DFT results

compound & space group & case & functional & remark & result \\
\hline
GaP & - & vacancy–magnesium defect pair (V_P–Mg_Ga), charge +1, spin 1/2, about C3v symmetry, nucleus: P with 4 Ga at 2.36 Å, 5.77 Å from the atom with the most spin, mean of 6 alike & HSE06 & this charge is never the stable one & net spin on the atom (in its Voronoi cell) 0.004 electrons; net s spin on the atom (in its PAW sphere) 0.001 electrons; net p spin on the atom (in its PAW sphere) 0.002 electrons \\
AlAs & - & aluminum-site titanium (Ti_Al), M_tot = 1 μ_B at q = 0, M_tot = 2 μ_B at q = -1 & HISS & such values missed their lab check & relaxation energy (charge 0, from the geometry of charge -1) 0.17 eV; Huang Rhys factor (charge 0, from the geometry of charge -1) 6.1; effective phonon energy (charge 0, along the 0/-1 configuration coordinate) 25 meV; relaxation energy (charge -1, from the geometry of charge 0) 0.16 eV; Huang Rhys factor (charge -1, from the geometry of charge 0) 6.0; effective phonon energy (charge -1, along the 0/-1 configuration coordinate) 25 meV \\
α-cristobalite SiO2(101) with 4.9 single silanols per nm² & - & reaction O-Sn(NMe2)(OH)2* + H2O → O-Sn(OH)3* + HNMe2 (co-reactant's ligand exchange; following O-H* + Sn(NMe2)4 → O-Sn(NMe2)3* + HNMe2 and then O-Sn(NMe2)3* + H2O → O-Sn(NMe2)2(OH)* + HNMe2 and then O-Sn(NMe2)2(OH)* + H2O → O-Sn(NMe2)(OH)2* + HNMe2; the grafted Sn is bonded to one O of the surface), 1.63 nm² cell & r2SCAN+rVV10 & not checked against measurements & adsorption energy before reaction (negative if bound) -0.76 eV; reaction energy (from the separated reactants to the separated products) -0.09 eV; reaction energy (from the separated reactants to the adsorbed products, before desorption) -1.44 eV; desorption energy of the gaseous product 1.36 eV \\
bare CoSi2(111), ending in a Si-Co-Si trilayer & - & surface Si atom (bonded to 3 Co and 2 Si, and to Br and Ti of the adsorbate; 0.1 Å below the adsorbate-free surface's top heavy atom) beside reacted TiBr4 (split into Br3Ti (on Co and Si) and Br (on Co and Si)), coverage 0.91 per nm² & r2SCAN+rVV10 & other products may be lower & shortest bond length Si-Co 2.22 Å; longest bond length Si-Co 2.27 Å; shortest bond length Si-Si 2.52 Å; longest bond length Si-Si 2.54 Å; bond length Si-Br (to the adsorbate) 2.38 Å; bond length Si-Ti (to the adsorbate) 2.63 Å \\
NiSi₂ & Fm-3m & manganese impurity atoms dissolved, chemical potentials bounded by the elemental phases or spontaneous vacancy formation, competing compounds not considered & RPBE on r2SCAN geometries & not checked against measurements & equilibrium activation energy of diffusion as an interstitial, from its most stable site (Ni-rich) 4.16 eV; equilibrium activation energy of diffusion as an interstitial, from its most stable site (Si-rich) 4.67 eV \\
AlN & - & hafnium–boron defect pair (Hf_Al–B_Al), charge 0, spin 1/2, about C1 symmetry, nucleus: Al with 4 N at 1.87 to 1.89 Å, 3.06 Å from the atom with the most spin & DD-PBE0 on HSE06 geometries & - & quadrupole coupling eQVzz/h of ²⁷Al 3.68 MHz; net spin on the atom (in its Voronoi cell) 0.013 electrons \\
interfacial As dangling bond (two Ga and one As back-bond) in Al₂O₃ on As-terminated GaAs(001) & - & 1.2 Å into the GaAs from interface 1, the upper As-terminated (001) face of GaAs against Al2O3, total charge 0, reaction: As-H → bare As + H on a nearby anion & HSE06 + transition-state theory with a kT/h prefactor & one path at one site in one model; not checked against measurements & log10 of the zero-point-corrected forward rate per second (at 125 °C) -6.3; log10 of the zero-point-corrected forward rate per second (at 400 °C) 1.8; log10 of the zero-point-corrected reverse rate per second (at 125 °C) 0.9; log10 of the zero-point-corrected reverse rate per second (at 400 °C) 6.0 \\
amorphous InGaZnO_x (In/Ga/Zn molar ratio 1/2/1) & - & Zn atom (bonded to 4 O; 2.70 Å from the defect) at interstitial H (charge -1; as H on metal; nearest metals Ga at 1.6 Å, Ga at 2.7 Å, Zn at 2.7 Å, Zn at 3.0 Å and Zn at 3.3 Å) & r²SCAN & not checked against measurements; a learned potential made the glass; usually not the lowest form at this charge; without the cell's charged background, about 0.2 eV higher per unit of positive charge; with the core hole its sign may differ & initial-state Zn 1s binding-energy shift (relative to its element's mean in the defect-free film) -0.66 eV; initial-state Zn 1s binding-energy shift (relative to the same atom without the defect) -0.21 eV \\
gaseous MoCl5(NiPr2) & - & name: pentachloro(diisopropylamido)molybdenum & ωB97X-D3(BJ) & - & Hirshfeld charge on the Mo atom 0.65 e; least positive Hirshfeld charge on one Cl atom -0.20 e; most positive Hirshfeld charge on one Cl atom -0.14 e; Hirshfeld charge on the diisopropylamido ligand 0.19 e \\
CaO & Fm-3m & in tension along [111], other stresses relaxed & r²SCAN & past the first instability in r2SCAN & true tensile stress (at 50% tensile strain) 54.4 GPa \\
a single Sn adatom on bare α-Al2O3(0001) & - & - & GGA-PBEsol & the same calculation in r2SCAN+rVV10 missed its lab check on metal adatoms & adsorption energy from the free atom (negative if bound) -2.025 eV \\
monoclinic ZrO2 & P21/c & W on Zr's site, charge 0, spin 1, about C1 symmetry, nucleus: Zr with 7 O at 2.05 to 2.28 Å, 3.44 Å from the atom with the most spin & HSE06 & not checked against measurements & quadrupole coupling eQVzz/h of ⁹¹Zr -21.4 MHz; field-gradient asymmetry η 0.23 \\
unmodified gold (111) & - & ordered monolayer of the phosphonic acid C2H7O3P (R-PO(OH)2 → RPO3H* + ½ H2, R = ethyl), packing density 4.58 molecules/nm², 1 per supercell & BEEF-vdW on rev-vdW-DF2 geometries & not checked against measurements; without the herringbone reconstruction & reaction energy per molecule (from the uncoated surface and the gas, negative if favourable) -0.05 eV; work function of the uncoated surface 5.34 eV \\
substitutional C on the Si site near the interface of nitrided SiO₂ on 4H-SiC(11-20) & - & 2.3 Å into 4H-SiC from interface 1, site bonded to 3 C + 1 N & r²SCAN & one site in one model; the same calculation in HSE06 missed its lab check & effective correlation energy U (charge 0) 3.29 eV; effective correlation energy U (charge -1) 0.19 eV \\
wurtzite GaN with Ca on 12.5% of the cation sites and Ge on 12.5% of the cation sites & - & stress-free, one quasi-random Ga36Ca6Ge6N48 cell & r2SCAN+rVV10 & - & effective coordination number of Ga 3.9; mean bond length of Ga 1.948 Å; effective coordination number of Ge 3.9; mean bond length of Ge 1.886 Å; effective coordination number of Ca 4.0; mean bond length of Ca 2.248 Å \\
amorphous indium gallium oxide with an atomic In:Ga ratio of 1:2 & - & O atom (bonded to 1 In and 3 Ga at 1.90 to 2.15 Å), defect-free quenched configuration #7 & LAK on r2SCAN geometries & such values missed their lab check; a learned potential made the glass; the sign means little, as η is near 1 & quadrupole coupling C_Q of ¹⁷O -3.26 MHz \\
product complex of the gas-phase ligand exchange TiCpCl3 + AlH3 → TiHCl3 + AlH2Cp & - & spin singlet & ωB97X-D3(BJ) & - & entropy at 298 K and 1 bar relative to the separated reactants -158.4 J/(mol K); Ti-Al distance (additional bond between the two reactants) 2.74 Å; Ti-Al Mayer bond order (additional bond between the two reactants) 0.47; Ti-H distance (additional bond between the two reactants) 1.76 Å; Ti-H Mayer bond order (additional bond between the two reactants) 0.56; total Hirshfeld charge on the first reactant's atoms -0.04 e \\
cleavage of the Si–N bond of the silicon nitride cluster model Si(OH)₃-NHSiH₃ by H₃PO₄ in aqueous solution & - & without additional explicit water molecules, etchant 1 mol L⁻¹, associative route & ωB97M-V/SMD//B3LYP-D4 & this method missed its lab check; ωB97M-V's Si-N barriers are far below those from measured etch rates & Gibbs energy barrier at 25 °C (largest rise from the reactants or any minimum reached first) 31.1 kJ/mol; log10 of the Eyring rate per bond in s⁻¹ (25 °C, 1 mol/L of etchant) 7.4; log10 of the second-order Eyring rate constant per bond in L mol⁻¹ s⁻¹ (25 °C, dilute limit) 7.4 \\
zinc blende Si₀.₅Ge₀.₅ & - & vacancy–phosphorus defect pair (V_Si–P_Si), ordered alloy, total magnetic moment 1 μB for q = -2 and 0 μB for q = -3 & HSE06 + one-dimensional multiphonon theory & the same atoms are lower as another defect; such values missed their lab check badly, and real capture can be far faster & direct multiphonon capture cross-section at 300 K (electron capture at charge -2) 7.1e-19 cm²; direct multiphonon capture cross-section at 150 K (electron capture at charge -2) 1.1e-19 cm²; direct multiphonon capture cross-section at 450 K (electron capture at charge -2) 1.5e-18 cm²; direct multiphonon capture coefficient at 300 K (electron capture at charge -2) 1.5e-11 cm³/s; activation energy of the capture cross-section near 300 K (electron capture at charge -2) 0.05 eV \\
heavily cadmium-doped silicon (Fd-3m, 3.12% of sites substituted, 1.5×10²¹ cm⁻³) & - & neutral dopants on a regular lattice, r2SCAN cell of the dopant-free crystal, SOC off & TASK on r2SCAN geometries & not checked against measurements; its carriers are neither clearly free nor bound; the valence band edge is ill-defined & computed mean energy of the impurity band in the gap (above the valence band edge) 0.20 eV; computed bottom of the impurity band in the gap (above the valence band edge) -0.12 eV; computed top of the impurity band in the gap (above the valence band edge) 0.62 eV; filling of the impurity band in the gap 38 %; share on Cd of the impurity band in the gap 18 %; share on Cd's neighbors of the impurity band in the gap 31 % \\
Zn₀.₆₇Mg₀.₃₃O, layered hexagonal, buckling suppressed by constraint, In dopant on 8.33% and compensating V_cation on 4.17% of cation sites & - & zero pressure, one Zn₂₆Mg₁₆In₄O₄₈ SQS & r2SCAN+rVV10 & - & mean Bader charge of Zn 1.30 e; mean Bader charge of Mg 1.74 e; mean Bader charge of In 1.88 e; mean Bader charge of O -1.44 e \\
bixbyite In₂O₃ & - & nitrogen–gallium defect pair (N_O–Ga_In), charge 0, spin 1/2, on the In site with 6 O at a mean 2.19 Å, about C1 symmetry, nucleus: O with 4 In at 2.15 to 2.22 Å, 2.88 Å from the atom with the most spin & HSE06 & - & isotropic ¹⁷O hyperfine coupling a -8.09 MHz; axial ¹⁷O hyperfine coupling b (A∥ = a + 2b) -5.19 MHz; quadrupole coupling eQVzz/h of ¹⁷O 1.16 MHz; field-gradient asymmetry η 0.12; net spin on the atom (in its Voronoi cell) 0.028 electrons; net s spin on the atom (in its PAW sphere) 0.001 electrons \\
non-crystalline SiCN hydrogenated to 21 at.% H (cell formula Si₄₆N₃₂C₂₆H₂₈) & - & reaction Si-H + HCl → Si-Cl + H2 of one molecule with one Si-H bond, one 1.49 Å bond chosen for a low-energy saddle point, first coordination shell 1 H + 3 C around the attacked Si and 1 Si around the leaving H & rev-vdW-DF2 on r2SCAN+rVV10 geometries & the same calculation in r2SCAN+rVV10 missed its lab check on reaction energies; the glass is a bond-switching model; this glass's gap and easiest reactions may be those of defects & reaction energy (from the free gas and the empty glass, with the by-product removed to the gas, negative if favourable) -1.01 eV \\
argutite (GeO₂) & - & gallium–aluminum defect pair (Ga_Ge–Al_Ge), ground-state configuration in each charge state & HSE06 & the pair may not be bound; not checked against measurements & change in formation energy at a hydrostatic volume change of -1.5% (charge -2, Fermi level at the valence band top) 93 meV; change in formation energy at a hydrostatic volume change of +1.5% (charge -2, Fermi level at the valence band top) -92 meV; change in formation energy at -2% biaxial strain in the (001) plane (charge -2, Fermi level at the valence band top) 186 meV; change in formation energy at +2% biaxial strain in the (001) plane (charge -2, Fermi level at the valence band top) -144 meV; change in formation energy at -1% strain under uniaxial stress along [100] (charge -2, Fermi level at the valence band top) 36 meV; change in formation energy at +1% strain under uniaxial stress along [100] (charge -2, Fermi level at the valence band top) -11 meV \\
amorphous gallium zinc oxide with an atomic Ga:Zn ratio of 2:1 & - & O atom (neighbours Ga at 1.86 Å (which has 4 O), Zn at 1.91 Å (4 O), Zn at 1.91 Å (4 O); 2.39 Å from the defect) at an O vacancy holding one H (charge +1; as H on metal; the missing O was bonded to 2 Ga and 2 Zn; nearest metals Zn at 1.9 Å, Ga at 1.9 Å, Zn at 2.4 Å, Ga at 2.4 Å and Zn at 3.4 Å) & HSE06 ΔSCF on r2SCAN geometries & not checked against measurements; a learned potential made the glass; without the cell's charged background, about 0.2 eV higher per unit of positive charge & core-level O 1s binding-energy shift (relative to its element's mean in the defect-free film) -0.36 eV \\
Hf₀.₅Zr₀.₅O₂:(Sr,Ta) in the polar Pca2₁ phase, on 6.25% and 12.5% of cation sites respectively & - & fully relaxed, one Hf₁₃Zr₁₃Ta₄Sr₂O₆₄ special quasirandom structure (SQS), single-domain, x_1 along the long axis and x_3 along P, with P referenced to fluorite & r²SCAN & not checked against measurements & piezoelectric constant e33 -1.22 C/m²; piezoelectric constant e31 -2.51 C/m²; piezoelectric constant e32 -2.01 C/m²; piezoelectric constant e15 -0.26 C/m²; piezoelectric constant e24 0.89 C/m² \\
Langmuir–Hinshelwood step Ir(CH₂CHCH₂)₃* + O* → Ir(CH₂CHCH₂)₂(CH₂CHCH)* + OH* on the (111) surface of Ir precovered with 5.0 O per nm² & - & A = 1.61 nm² & harmonic transition-state theory on RPBE//rev-vdW-DF2 & the barrier may be too high, as the path starts above the reactants' lowest state; may be too fast, as any rise to the separated fragments isn't counted & log10 of the forward rate constant in s⁻¹ (200 °C, per site at unit coverages) -0.1; log10 of the forward rate constant in s⁻¹ (300 °C, per site at unit coverages) 2.2; log10 of the forward rate constant in s⁻¹ (400 °C, per site at unit coverages) 3.8 \\
CdTe & F-43m & in biaxial tension in (111), equal strains in the plane, free along its normal & RPBE & - & mean in-plane true stress (at 0.8% biaxial strain) 0.47 GPa; mean in-plane true stress (at 2% biaxial strain) 1.11 GPa; mean in-plane true stress (at 4% biaxial strain) 2.07 GPa; mean in-plane true stress (at 6% biaxial strain) 2.87 GPa; mean in-plane true stress (at 8% biaxial strain) 3.50 GPa; mean in-plane true stress (at 10% biaxial strain) 3.99 GPa \\
Sb substituting for Si at the coincidence interface of tetragonal MoSi2(110) with TiN(001) & - & one solute atom per 1.06 nm², matched at 6:12 surface cells, rotated by 1.7°, TiN strained by 2.7% and -3.8% & GGA-PBEsol & not checked against measurements; an idealized interface, with no sites tried inside the TiN & segregation energy from a substitutional site in bulk MoSi2 (negative if bound) (most stable site) -1.04 eV \\
clean NiO(100) & - & reaction NiCl2(NH3)2* + 2 H* (on O) → Ni vacancy holding 2 H + NiCl2(NH3)2(g) at a top Ni atom (originally bonded to 5 O), cell area 1.38 nm² & ωB97M-V//r2SCAN+rVV10 & not checked against measurements; another spin state is close in energy & desorption energy of the etch product 2.59 eV \\
single cobalt adatom on Cu(100) whose surface layer is a quarter Ru & - & - & GGA-PBEsol & the added element's arrangement is assumed & distance to the nearest Ru atom (at its lowest site) 2.22 Å; height above the clean surface's outermost atom (at its lowest site) 1.47 Å; Bader charge (at its lowest site) 0.14 e; magnitude of its Hirshfeld spin moment (at its lowest site) 1.99 μB \\
near-interface Si dangling bond (three N neighbours) with an extra O, Si₃N₄ on polar-face Al₀.₂₅Ga₀.₇₅N & - & Al₀.₂₅Ga₀.₇₅N(000-1)/a-Si₃N₄, N face, interface 2, distance 1.0 Å into a-Si₃N₄ & r²SCAN & one site in one model; a lower structure may be missing; the passivant also bonds to other atoms; its rebonding leaves an atom further out short of a bond; the same calculation in HSE06 missed its lab check & transition level above valence band of Al0.25Ga0.75N (+1/-1) 1.41 eV \\